Compound & Symmetry & System & Functional & Remark & Result \\
\hline
aqueous cleavage of the B-O bond of B(OH)2-OSi(OH)3 (a cluster model of borosilicate glass) by NH2OH (by its O) & - & 3 extra explicit H2O, [etchant] = 1 M, associative pathway & r2SCAN-D4/SMD//B3LYP-D4 & this method missed its lab check & Gibbs energy barrier at 25 °C (largest rise from the reactants or any minimum reached first) 46.7 kJ/mol; log10 of the Eyring rate per bond in s⁻¹ (25 °C, 1 mol/L of etchant) 4.6 \\
adsorbed BCl3 on a-Si2N2O with coverages of 1.7 nm⁻² NH2, 3.4 nm⁻² OH and 3.4 nm⁻² NH & - & undissociated, 0.85 molecules/nm² & HSE06-D3//r2SCAN+rVV10 & not checked against measurements; one small patch, and a learned potential made the glass; the surface is metastable, as it has a lower form; a bond of the surface opens & adsorption energy (negative if bound) -1.58 eV \\
Al3Sc (scandium trialuminide) & Pm-3m & diffusion of interstitial hydrogen & r2SCAN+rVV10 on rescaled r2SCAN geometries & not checked against measurements & migration barrier for diffusion in three dimensions (without zero-point energy) 0.16 eV; migration barrier for diffusion in three dimensions (with zero-point energy from r2SCAN) 0.16 eV \\
V_O near the SiO2/4H-SiC interface, polar (0001) and (000-1) faces & - & 0.4 Å into the amorphous SiO2 from interface 2, the C face, (000-1), of 4H-SiC against SiO2, total charge 0, reaction: Si-C + H2 → Si-H + H-C & r2SCAN + transition-state theory with a kT/h prefactor & one path at one site in one model; not checked against measurements & log10 of the zero-point-corrected forward rate per second (at 125 °C) 3.0; log10 of the zero-point-corrected forward rate per second (at 400 °C) 7.3; log10 of the zero-point-corrected reverse rate per second (at 125 °C) -19.7; log10 of the zero-point-corrected reverse rate per second (at 400 °C) -6.1 \\
GaMe3 adsorbed on Si0.5Ge0.5(100), with OH on each dimer's Si and H on its Ge, on alternate sides of the row & - & coverage 0.82 per nm², intact & r2SCAN+rVV10 & one random arrangement of the alloy & shortest bond from adsorbate Ga to surface O 2.17 Å; largest change in Ga-C bond length on adsorption 0.029 Å \\
Mo-on-Mo(321) thermal ALD with B2H6 dosed after Mo((CH3)3CN)2(N(CH3)2)2 & - & doses: 10 Pa for 2 s then 100 Pa for 10 s, with 5 s purges & a mean-field microkinetic model on r2SCAN+rVV10//rev-vdW-DF2 (worse than guessing on published processes) & this model missed its lab check; every site acts as a step edge in the model; the model has no sink for the precursor's carbon, so any that stays limits growth; saturation is unsure, as dense layers rebuild the surface; no growth of Mo, with solid B favoured; that may be false, as this functional puts deposition too far uphill & net Mo growth per cycle (200 °C) 0.00 atoms/nm²; net Mo growth per cycle (300 °C) 0.00 atoms/nm²; net Mo growth per cycle (400 °C) 0.00 atoms/nm² \\
the reaction Cu(acac)2* → Cu(acac)* + acac* on Al-terminated θ-CuAl2(001) precovered with 10.9 O per nm² & - & 1.83 nm² cell, acac: acetylacetonate & r2SCAN+rVV10//rev-vdW-DF2 & the same calculation in rev-vdW-DF2 missed its lab check on clean surfaces' barriers; the surface itself rearranges; the layer rearranges into a lower form than its reference; an adsorbed state may be short-lived; it may split as it lands; the layer has a lower arrangement that the search missed; counts from the reactant's rearranged layer; the top may be too high, as its layer is in a higher form than the reactant's; only an estimate, as no saddle converged; further bonds break past the saddle & activation barrier from the adsorbed reactant 0.19 eV \\
non-crystalline Al2SiO5 & - & one H2 molecule, lowest-energy site in one cell, centered 2.68 Å from the nearest atom of the pristine glass, shortest contact H–O 2.50 Å & r2SCAN+rVV10 & not checked against measurements; a learned potential made the glass & solution energy (from the free gas, negative if bound) -0.13 eV; zero-point correction to the solution energy 0.10 eV \\
Al(111) at a terrace loading of 3.6 H/nm² & - & etch step *AlH + *H → AlH2(g) (the Al is an adatom, and takes H from the terrace), 1.10 nm^2 surface supercell & rev-vdW-DF2//r2SCAN+rVV10 & not checked against measurements; the open-shell product is less sure & reaction energy (to the separated products) 1.72 eV; desorption energy of the gaseous product 2.32 eV \\
ordered Hf0.5Zr0.5O2 & Pc & sulfur substitutional on oxygen (S(O)), polar orthorhombic phase, Hf and Zr in alternate (001) planes, charge +2, on the O site with 2 Hf at 2.04 to 2.13 Å and 1 Zr at 2.17 Å, atom: Hf with 6 O at 1.97 to 2.20 Å and 1 S at 2.45 Å, 2.4 Å from the defect & DFT (r2SCAN) & - & Bader charge of Hf (ground state) 2.56 e; change in the Bader charge of Hf (from the perfect crystal) -0.10 e \\
a-GaZnO (Ga:Zn = 1:5) & - & O vacancy holding one H (charge 0; as H on metal; the missing O was bonded to 1 Ga and 3 Zn; nearest metals Ga at 1.6 Å, Zn at 2.0 Å, Zn at 2.1 Å, Zn at 2.8 Å and Ga at 3.2 Å) & HSE06 on r2SCAN geometries & not checked against measurements; a learned potential made the glass; this form is never the stable one in HSE06 & standard deviation of the whole ESR pattern from In, Ga and H hyperfine splittings 52.0 mT; standard deviation of the whole ESR pattern from In, Ga and H hyperfine splittings (without the nucleus that adds most) 3.8 mT; participation ratio of the spin (as a share of a cell of about 150 atoms) 0.047 \\
otherwise clean Si(001)-2×1, with one P atom as the first atom's partner in its dimer & - & reaction Cl* + H* → HCl(g) (recombinative desorption) at neighbouring atoms of two dimers in one row (Si-Cl and Si-H), 2.36 nm² cell & r2SCAN+rVV10 & not checked against measurements & reaction energy (to the separated products) 3.01 eV \\
short-circuited W(110)/Hf0.5Zr0.5O2(001)/W(110) capacitor with a polar Pca2_1 film & - & 8 cation planes thick, ordered alloy, bcc W strained to fit the film, abrupt single-domain model, polarization counted from cubic fluorite, with 1/2 O removed and 1/2 F added for each outermost cation at its top interface, polarized away from the top interface & RPBE on r2SCAN+rVV10 geometries & the same calculation in HSE06 missed its lab check & electron barrier (interface that the polarization points away from) 1.21 eV; electron barrier (interface that the polarization points toward) 1.68 eV; hole barrier (interface that the polarization points away from) 2.96 eV; hole barrier (interface that the polarization points toward) 2.48 eV \\
amorphous SiO2 with 4.1 OH per nm² & - & reaction O-[C5H15N2Si]* + MoO2Cl2 → O-MoOCl2(O[C5H15N2Si])* at a full inhibitor layer of tris(dimethylamino)(methyl)silane (bound by SiMe(NMe2)3 + H* → SiC5H15N2* + C2H7N; 1.4 per nm²), less one molecule per cell,, 1.45 nm² cell & r2SCAN+rVV10 & not checked against measurements; one patch of a glass that a learned potential made; the slab has a lower form & transition-state energy (relative to the separated reactants) 1.23 eV; activation barrier (from the adsorbed state) 2.15 eV; reaction energy (from the separated reactants to the adsorbed products) -0.24 eV \\
amorphous HfO2 with 6.7 OH per nm² & - & C atom (in C6H18HfN3; bonded to 3 H and N; one of 6 alike) of the adsorbed product of the step O-H* + Hf(NMe2)4 → O-Hf(NMe2)3* + HNMe2, coverage 0.84 per nm² & PBEsol ΔSCF on r2SCAN+rVV10 geometries & its lab check passed, but had no case like this; one small patch, and a learned potential made the glass; the product may have lower forms & core-level C 1s binding energy (from the vacuum level of the adsorbate-free surface, calibrated to one measured line) 290.16 eV \\
the gas-phase dissociation MeCH=NH → HCNH + CH3 & - & parent molecule: ethanimine & B2GP-PLYP-D3(BJ)//ωB97X-D3(BJ) & not checked against measurements & bond dissociation energy at 0 K 3.72 eV \\